Simulation summary

| Compound | Space group | System | Functional | ΔE_ads of undissociated NH3 at the r²SCAN level [eV] |
|---|---|---|---|---|
| rock-salt TiC | Fm-3m | (100) surface | r2SCAN | -0.72 |